r2SCAN meta-GGA predicts that Ca2PbO4 (space group Pbam) has a depth of the hole polaron level of 0.69 eV and a hole self-trapping energy of 0.21 eV.